Simulation summary

Calculations on dizirconium silicide (Zr2Si) (I4/mmm) with mTASK yield a computed VBM–CBM gap of 0.00 eV. As measured, Zr2Si (tetragonal, I4/mcm) has a band gap of 0 eV (metallic, no gap).
Calculations on NiSnSb (Pmn21) with mBEEF yield a computed VBM–CBM gap of 0.00 eV.
Calculations on Ti5Cu2Ni (I4/mmm) with PBEsol yield a computed VBM–CBM gap of 0.00 eV.
With HSEsol, we obtain for the Ca2VO4(010) surface (Pbam) (film thickness 4.6 Å) a computed VBM–CBM gap of 3.14 eV.
With HSEsol, we obtain for Sc3Hf3MnSe2 (P-62m) a computed VBM–CBM gap of 0.00 eV.
Calculations on a (010) film of Au6Ag5Sn (about 9 Å thick ({11-20} on the underlying hexagonal axes), with Li for the outermost Ag) with HSE06 yield a computed VBM–CBM gap of 0.00 eV.
Calculations on the Ca3Cu4Si2(010) surface (C2/m) (film thickness 6.0 Å) with AM05 yield a computed VBM–CBM gap of 0.00 eV.
With HSE06, we obtain for Cd5STe4 (I4/m) a computed VBM–CBM gap of 0.00 eV.
With HSEsol, we obtain for a (100)-oriented surface of calcium fluorotitanate (CaTiF6) (C2/m) (film thickness 4.1 Å) a computed VBM–CBM gap of 6.77 eV.
With HSE06, we obtain for the TiTaNbRu3(110) surface (P4mm) (film thickness 6.5 Å) a computed VBM–CBM gap of 0.00 eV.
Calculations on Cs3Bi3S3TeSe2 (Cm) with r2SCAN yield a computed VBM–CBM gap of 1.45 eV.
With r2SCAN, we obtain for diindium selenide (In2Se) (Cmcm) a computed VBM–CBM gap of 0.00 eV.
Calculations on the FePt2Ni8(100) surface (C2/m) (film thickness 6.2 Å) with HSE06 yield a computed VBM–CBM gap of 0.00 eV.
With HSEsol+SOC, we obtain for ordered PbS0.2Te0.8 (C2/m) a computed VBM–CBM gap of 0.17 eV.
Calculations on the Fe5WSi4(110) surface (P4/mmm) (film thickness 5.8 Å) with HSE06 yield a computed VBM–CBM gap of 0.00 eV.
Calculations on TaV3Co2 (Fmm2) with HSE06 yield a computed VBM–CBM gap of 0.00 eV.